Calculated properties

formula  symmetry  case  theory  electron effective mass [m_e]
YAB (YAl3B4O12)  -  -  GGA-PBEsol  1.97
InAlO3  #161  (0001) in-plane biaxial strain of -1.5%, no out-of-plane cell relaxation  rev-vdW-DF2  0.31
AgAlS2  #166  -  mBJ  0.32
AlAsO4  #20  -  LDA  0.51